hybrid DFT (HSE06) predicts that Nb_Ta in Ba3LaTa2O9 (P-3m1) (1 in 6) has a density of states within about 0.4 eV of the Fermi level of 0.162 states/eV per atom.
vdW-DF-C09 predicts that MgZn6Ga2 (Immm) has a density of states within about 0.4 eV of the Fermi level of 0.327 states/eV per atom.
hybrid DFT (HSE06) gives Ba_Y in AlB2-type YB2 (P6/mmm) (1 in 8) a substitution energy of 5.09 eV.
DFT (r2SCAN) gives AgHg2GaSeS3 (Cm) a density of 6.370 g/cm³, a mean distance to the nearest neighbour of 2.404 Å, a lattice constant a of 8.369 Å, a lattice constant b of 8.326 Å, a lattice constant c of 6.991 Å and a β of the conventional cell of 126.2 °.
hybrid DFT (HSE06) predicts that the (001) surface of CaNiSi2 (Cmcm) (3.9 Å film) has a density of states within about 0.2 eV of the Fermi level of 0.452 states/eV per atom.
DD-r2SCANH gives a neutral Na-on-Hg antisite in NaHgSe (C2/m) (24-atom cell) (remark: doubtful) a theoretical widest gap near the Fermi level of 1.450 eV.
DFT (PBEsol) predicts that Ge_Al in Ta3Ru4Al (P4/mmm) (1 in 4) has a density of states within about 0.4 eV of the Fermi level of 0.612 states/eV per atom.
DFT (LDA) predicts that ScZrGe4 (Amm2) has a density of states within about 0.2 eV of the Fermi level of 0.302 states/eV per atom.
PET-OMAD-S+D3(BJ) (machine-learned potential) predicts that LiZrPtGa (F-43m) has a bulk modulus of 149 GPa.
rev-vdW-DF2 gives Hf_Zr (q = 0) (site 2 of 2) in ordered Hf0.25Zr0.75N (P-6m2) (32-atom cell) a density of states within about 0.4 eV of the Fermi level of 0.269 states/eV per atom.
hybrid DFT (HSE06) predicts that the (010) surface of Cd3ZnS3Te (Cm) (6.2 Å film) has a surface energy of 0.27 J/m2.
hybrid DFT (HSE06) gives the (001) surface plane of ordered Si0.5Ge0.5 (P4_122) (4.2 Å film, hydrogen-capped) a theoretical band gap of 3.35 eV. Experiment gives Si0.5Ge0.5 (alloy, amorphous) an optical gap of 1.45 eV (film, hydrogenated a-Si,Ge:H, about 50 at.% Ge, glow discharge, Tauc plot).